Computed values

DFT (LDA) predicts that tetragonal CoPtGeSi (P4mm) (remark: without LO-TO splitting) has a highest-frequency Γ mode without LO–TO splitting of 382 cm⁻¹.
DFT (LDA) gives cubic IrHfLiGe (F-43m) (remark: without LO-TO splitting) a highest-frequency Γ mode without LO–TO splitting of 411 cm⁻¹.
MACE-MPA-0 (machine-learned potential) gives orthorhombic Zr2LaKO6 (Amm2) (remark: without LO-TO splitting) a highest-frequency Γ mode without LO–TO splitting of 753 cm⁻¹.
PET-OMAD-S (machine-learned potential) predicts that orthorhombic ReCoSe4 (Cmmm) (remark: without LO-TO splitting) has a highest-frequency Γ mode without LO–TO splitting of 280 cm⁻¹.